Calculated properties

Compound & Space group & Functional & Remark & Result \\
\hline
Mg2GaCr3S8 & R-3m & r²SCAN & - & slope of Eg versus pressure 4.1 meV/GPa; calculated volume deformation potential of the band gap aV -0.35 eV; calculated volume deformation potential of the minimum direct band gap -0.59 eV; normalized volume derivative of the magnetic moment, (V/M)(dM/dV) 0.37; bulk modulus (K) 86.6 GPa \\
Sc3CS2 & C2/m & r²SCAN & - & (ρλ)_max (worst transport axis) 23.7 ×10⁻¹⁶ Ω m² \\
AgCuFe2O4 & P-6m2 & r²SCAN+U & - & net magnetic moment μ 0.00 μB per atom \\
Ba4In2Se2S5 & P4/mbm & r²SCAN+rVV10 shifted to the HSE06 gap & - & n(E ⊥ c) at 589 nm 2.42; refractive index nc at 589 nm 2.52 \\
Pb2RhF8 & P-1 & r²SCAN & - & electron effective mass m* 13.00 m_e \\
Fr2BeTe2 & Ibam & r²SCAN+rVV10 & - & closest Be–Te contact distance 2.53 Å; closest Fr–Te contact distance 3.77 Å \\
Bi(TeO3)F & Pca21 & HSE & - & calculated direct band gap 4.56 eV; calculated Eg (with SOC) 4.05 eV; calculated spin-orbit-corrected direct band-gap energy 4.08 eV \\
Ti3RhPd2 & Pmmm & r²SCAN & - & bulk modulus B 175 GPa \\
Na2HgSiS4 & I-4 & r²SCAN+rVV10 & - & average volume per atom 23.8 A^3/atom \\
Ba2Cr3As2O2 & I4/mmm & r²SCAN & - & average volume of barium atoms by Bader partitioning 23.8 Å^3; average volume of chromium atoms by Bader partitioning 13.5 Å^3; average volume of arsenic atoms by Bader partitioning 29.1 Å^3; average volume of oxygen atoms by Bader partitioning 13.1 Å^3 \\
LaMgCrSnO6 & Pc & r²SCAN+U & - & size of the spin moment per chromium atom with spin-orbit interaction included 2.40 μ_B; total spin magnetic moment with spin-orbit coupling 3.00 μB per formula unit \\
DyPdAs & Pnma & r²SCAN & - & Dy 5d PDOS per atom integrated over occupied states 2.1; Pd 4d PDOS per atom integrated over occupied states 9.3; EF-referenced center of mass of the occupied Pd 4d partial DOS -3.53 eV; As 4s PDOS per atom integrated over occupied states 1.5; EF-referenced center of mass of the occupied As 4s partial DOS -11.94 eV; As 4p PDOS per atom integrated over occupied states 3.8 \\
C12H12N4NiO4 & Fddd & r²SCAN+rVV10 shifted to the HSE06 gap & - & real part of the refractive index for E ∥ a at 589 nm 1.67; refractive index n along [010] at λ = 589 nm 1.72; refractive index nc at 589 nm 1.91 \\
ordered K0.5Na0.5CoBr4 & P1 & r²SCAN+U+rVV10 & - & electron effective mass m* 11.00 m_e \\
Pd6Pt2Al & P42/mnm & r²SCAN & - & ħω_p (intraband, unscreened) 4.98 eV; minimum unscreened ħω_p over polarizations 4.87 eV; LSPR quality factor −ε′/ε″ (λ = 633 nm) 0.78; percentage of solar radiation absorbed by an opaque slab 27 %; VLT (10 nm film) 24 %; bandwidth of hyperbolic dispersion 0.00 eV \\
C4H5N3O5 & P-1 & r²SCAN+rVV10 shifted to the HSE06 gap & - & zero-frequency electronic refractive index 1.79; optical permittivity ε_opt 3.19; index of refraction n for 589 nm light 1.85; birefringence in the long-wavelength limit 0.562; birefringence at 589 nm 0.670; Abbe number (νd) 15 \\
iron(III) tantalate (FeTaO4) & Pbcn & r²SCAN+U & - & average volume of iron atoms by Bader partitioning 7.7 Å^3; average volume of tantalum atoms by Bader partitioning 9.1 Å^3; average volume of oxygen atoms by Bader partitioning 12.4 Å^3 \\
YSc2Pt & Immm & r²SCAN & - & Im ε_inter at ħω = 0.5 eV 35; Im ε_inter at ħω = 0.75 eV 33; Im ε_inter at ħω = 1 eV 26; Im ε_inter at ħω = 1.25 eV 23; Im ε_inter at ħω = 1.5 eV 18; Im ε_inter at ħω = 2 eV 16 \\
Y3Au2Al9 & Immm & r²SCAN & - & absorption cross section per unit volume of a small sphere in water from 400 to 700 nm 11 μm²/μm³; absorption cross section per unit volume of a small sphere in water from 700 to 1350 nm 3.9 μm²/μm³ \\
Ba12Cl5F19 & P-62m & r²SCAN & - & Pugh's ratio B/G 2.54; speed of longitudinal sound waves 4.14 km s⁻¹; transverse sound velocity 2.10 km s⁻¹; average elastic wave velocity vm 2.36 km s⁻¹; ΘD 257 K; κL,min 0.62 W/(m K) \\
AcCrOTe2 & C2/m & HSE & - & calculated band gap 0.00 eV \\
Zr9Co7In14 & Fm-3m & r²SCAN & metallic, and in good metals electrons carry most of the heat & Pugh's ratio B/G 1.94; speed of longitudinal sound waves 4.73 km s⁻¹; transverse sound velocity 2.61 km s⁻¹; average elastic wave velocity vm 2.91 km s⁻¹; ΘD 322 K; κL,min 0.76 W/(m K) \\
C16H12CdCl2N4O2 & C2/c & r²SCAN+rVV10 & - & electron effective mass m* 6.70 m_e \\
Sm10Au3As8O10 & I4/m & r²SCAN & - & closest Sm–O contact distance 2.28 Å; first-neighbor distance r(As–As) 2.54 Å; closest Au–As contact distance 2.55 Å \\
NaGeNbO5 & C2/c & r²SCAN & - & calculated direct band gap 3.43 eV \\
CBTSe (BaCu2SnSe4) & Ama2 & r²SCAN+rVV10 & - & Ba 5p PDOS per atom integrated over occupied states 6.0; VBM-referenced center of mass of the occupied Ba 5p partial DOS -13.13 eV; Cu 3d PDOS per atom integrated over occupied states 9.8; VBM-referenced center of mass of the occupied Cu 3d partial DOS -1.86 eV; Sn 5s PDOS per atom integrated over occupied states 1.3; VBM-referenced center of mass of the occupied Sn 5s partial DOS -8.46 eV \\
Ta5Mo & P2/m & r²SCAN & - & principal component of the electric field gradient at the molybdenum site 1.11 ×10²¹ V/m²; EFG asymmetry parameter η at the Mo site 0.89; size of the Mo NMR quadrupolar coupling CQ 0.590 MHz; position of the highest-frequency peak in the molybdenum NQR spectrum 0.159 MHz \\
La2IrSi3 & P6/mmm & r²SCAN & - & heat of formation -0.99 eV/atom \\
C10H8Ag3ClN2O4S2 & C2/c & r²SCAN+rVV10 & - & N 2p PDOS per atom integrated over occupied states 3.4; VBM-referenced center of mass of the occupied N 2p partial DOS -5.15 eV; H 1s PDOS per atom integrated over occupied states 0.6; VBM-referenced center of mass of the occupied H 1s partial DOS -6.68 eV; S 3p PDOS per atom integrated over occupied states 4.4; VBM-referenced center of mass of the occupied S 3p partial DOS -3.66 eV \\
Th5Sc3 & P4/mmm & r²SCAN & - & closest Th–Sc contact distance 3.40 Å \\
La2O2(SeO4) & C2/c & r²SCAN shifted to the HSE06 gap & - & zero-frequency electronic refractive index 1.93; optical permittivity ε_opt 3.71; index of refraction n for 589 nm light 1.96; birefringence in the long-wavelength limit 0.024; birefringence at 589 nm 0.025; Abbe number (νd) 44 \\
ScMgAu4Al2 & R-3m & r²SCAN & - & Fermi-level DOS projected onto Sc 3d orbitals (per eV per Sc atom) 0.88; Fermi-level DOS projected onto Au 5d orbitals (per eV per Au atom) 0.087; Fermi-level DOS projected onto Al 3p orbitals (per eV per Al atom) 0.46 \\